Crystal, Symmetry, Functional, Magnetic moment [μB per atom]
Hg₃SbBr₂Cl, "Pm, no. 6", r2SCAN+rVV10, 0.00
Al₆Fe₅, "I4/mmm, no. 139", r2SCAN+rVV10, 0.00